DFT results

Calculations on the transition state of the gas-phase protolysis Rh(EtCp)(CO)2 + CH3CH2OH → Rh(CH3CH2O)(CO)2 + EtCpH (singlet path; EtCpH: 1-ethylcyclopentadiene) with ωB97X-D3(BJ) yield a Rh-C distance (breaking bond) of 2.37 Å, a Rh-C Mayer bond order (breaking bond) of 0.65, a H-O distance (breaking bond) of 1.37 Å, a H-O Mayer bond order (breaking bond) of 0.27, a Rh-O distance (forming bond) of 2.03 Å and a Rh-O Mayer bond order (forming bond) of 0.46.